First-principles data

At the DFT (LDA) level, a substitutional Zr impurity at the Al site in Co$_2$AlSi$_2$ (P-3m1) (substituted fraction x = 1/9) (remark: doubtful: it includes the strain energy of another functional's geometry) shows a substitution energy of 1.03 eV.
According to HISS, the Hf$_2$CSi(11-20) surface (P6$_3$/mmc) (thickness t = 8.1 Å) has a work function of 3.37 eV.
According to PET-OMat-S (machine-learned potential), Ta3Nb9Cr4 (Pm-3m) has a highest zone-centre vibration of the computed cell of 218.2 cm⁻¹ and an energy of mixing from Nb3Cr and Ta3Cr in the Fm-3m structure of 18.51 meV/atom.
At the DFT-HSE06 level, Sc$_6$As$_2$PSb$_3$ (C2/m) shows a computed band gap of 0.00 eV.
At the DFT-PBEsol level, BaGa$_4$O$_7$ (Pmn2$_1$) shows a bulk modulus of 34 GPa.
According to PET-MAD-S 1.6 (machine-learned potential), F substituting for B in W2B (I4/mcm) (1 in 8) has a substitution energy of 3.20 eV.
According to DFT-HSE06, RbKCdO$_2$ (I4mm) has a lattice constant a of 4.049 Å, a lattice constant c of 14.39 Å, a density of 3.786 g/cm³, a mean distance to the nearest neighbour of 2.282 Å and a shortest distance between two atoms of 1.967 Å.
At the DFT-PBEsol level, a neutral As vacancy (site 1 of 3) in Sr$_2$MgCu$_3$As$_4$ (P-4m2) (supercell size: 40 atoms, reference: pure elements) shows a formation energy of 0.93 eV.
At the HISS level, the (001) surface of MgV4S8 (F-43m) (4.9 Å film) (remark: doubtful: it includes the strain energy of another functional's geometry) shows a surface energy of 0.19 J/m2.
According to DFT-HSE06, the ScHfN$_2$(110) surface (P4/mmm) (thickness t = 9.0 Å) (remark: doubtful: it includes the strain energy of another functional's geometry) has a surface energy of 1.49 J/m2.
At the DFT-HSE06 level, a (110) surface slab of TiTaWAl (thickness t ≈ 12 Å) shows a computed band gap of 0.00 eV.
At the DFT-r2SCAN level, the PdAu$_4$Al(010) surface (Amm2) (thickness t = 6.0 Å) shows a computed band gap of 0.00 eV.
According to EAM (force field), Ti$_5$Co$_4$Cu (P4/mmm) has a bulk modulus of 125 GPa.
According to HISS, the (11-20) surface of HgZn3Se4 (P3m1) (4.1 Å film) has a computed smallest direct gap of 3.520 eV.
At the DFT-r2SCAN level, the YCuSi(11-20) surface (P6$_3$/mmc) (thickness t = 6.1 Å) shows a work function of 4.14 eV.
At the PET-OMAD-S (machine-learned potential) level, the Ba$_4$N$_2$HBr(11-20) surface (R-3m) (thickness t = 4.0 Å) shows a surface energy of 0.25 J/m2.